First-principles data

monoclinic Fe$_8$Co$_3$Ni [C2/m] by HSE06 => formation energy from the elements -0.28 eV atom⁻¹